{"compound": "quartz (SiO2)", "space_group": "P3_221, No. 154", "system": "Mg_Si center, net magnetization 0 μB (q = 0), 1 μB (q = -1)", "method": "HSE06", "remark": "it has rearranged away from the named sites; a lower electronic state was found; one vibration describes it poorly; such values missed their lab check", "Huang Rhys factor (charge 0, from the geometry of charge -1)": 42, "effective phonon energy (charge 0, along the 0/-1 configuration coordinate) [meV]": 46, "Huang Rhys factor (charge -1, from the geometry of charge 0)": 180, "effective phonon energy (charge -1, along the 0/-1 configuration coordinate) [meV]": 30}
{"compound": "cleavage of the BiH–H bond in gas-phase BiH2", "method": "B2GP-PLYP-D3(BJ)//ωB97X-D3(BJ)", "remark": "not checked against measurements", "bond dissociation energy at 0 K [eV]": 2.05}